PBEsol run on palmierite-type V2Sr3O8, Cu replacing vanadium, 1-in-4 replacement (remark: doubtful: the cell's symmetry or starting geometry may have kept it from a lower structure) finished: energy of substitution = 11.01 eV
r2SCAN+SOC run on rock-salt GaTe (space group Fm-3m), Pt substituting for Ga, 1 in 27 (remark: doubtful: it includes the strain energy of another functional's geometry) finished: energy of substitution = -0.69 eV